DFT results

When the (100) face of orthorhombic Cu$_2$GeSe$_3$ (copper germanium selenide) [Cmc2$_1$, No. 36] (17.5 Å film) is calculated with HSE06, the surface formation energy is 0.2 J m⁻².